A foreign W atom on the (111) crystal face of iridium (Fm-3m, #225) (stepped (332) slab, no reconstruction, step type: B (close-packed, triangular microfacet), terrace width: 12.5 Å, coverage: 1 W per 8.1 Å of step, adatom site: terrace hcp) was studied in GGA-PBEsol (remark: converged only to about 0.04 eV), where its work-function shift Δφ with respect to the clean surface equals -0.87 eV.